{"compound": "ordered Hf0.5Zr0.5O2", "space_group": "No. 4", "system": "Ti at an interstitial site (Ti_i), alloy with ordered site occupancies", "method": "DFT-HSE06", "remark": "this charge state isn't settled", "distance from the Ti atom to its nearest neighbour, O (charge +4) [Å]": 1.88, "distance from the Ti atom to its nearest neighbour, O (charge +3) [Å]": 1.92, "distance from the Ti atom to its nearest neighbour, O (charge +2) [Å]": 1.93, "distance from the Ti atom to its nearest neighbour, O (charge +1) [Å]": 1.95, "distance from the Ti atom to its nearest neighbour, O (charge 0) [Å]": 2.03}